With hybrid DFT (HSE06), we obtain for OsGa₃ [P4₂/mnm] (pressure: 6 GPa) a calculated electronic band gap of 1.1 eV.
With DFT (r2SCAN), we obtain for ordered GeS₀.₄Te₀.₆ [Cm] a lattice parameter a of 7.772 Å, a cell parameter along the b axis of 4.038 Å, a lattice parameter c of 16.36 Å, a calculated density of 5.262 g/cm^3, a mean nearest-neighbour (NN) spacing of 2.601 Å and a ∠(a, c) of the conventional cell of 95.18 °.
With hybrid DFT (HSE06), we obtain for SiGe₂S₆ [Fdd2] a calculated electronic band gap of 3.5 eV.
Calculations on AsSe₂S₃F [P1] with DFT (LDA) yield an E_f of -0.4 eV/atom.
Calculations on In2PdNi [P4/mmm] (+6.75% shear strain between [001] and [100]) with PET-OMat-S (machine-learned potential) yield a lowest zone-center optical phonon frequency (negative if imaginary) of 46.69 cm^-1.
Calculations on GaAl3AsBi3 [P3m1] (on the lattice of GaAl3AsSb3) with DFT (r2SCAN) yield a mean nearest-neighbour (NN) spacing of 2.585 Å and an average Bi-site bond length (4 nearest neighbors) of 2.660 Å.
With PET-MAD-S 1.6 (machine-learned potential), we obtain for CsTlTiF6 [P312] a bulk elastic modulus of 18 GPa.
Calculations on YGaF₆ [Fm3̄m] with hybrid DFT (HSE06) yield a lattice parameter a of 8.121 Å, a calculated density of 3.381 g/cm^3 and a mean nearest-neighbour (NN) spacing of 1.926 Å.